DFT results

According to ωB97M-V/SMD//B3LYP-D4, the aqueous cleavage of the Ge-O bond of Ge(OH)3-OGe(OH)3 (a cluster model of GeO2) by water (2 further explicit waters, in pure water, associative path) (remark: this method missed its lab check; the change with temperature is unreliable) has a Gibbs energy barrier at 80 °C (largest rise from the reactants or any minimum reached first) of 71.6 kJ/mol, a log10 of the Eyring rate per bond in s⁻¹ (80 °C, in pure water) of 2.3, a Gibbs energy barrier at 160 °C (largest rise from the reactants or any minimum reached first) of 89.3 kJ/mol and a log10 of the Eyring rate per bond in s⁻¹ (160 °C, in pure water) of 2.2.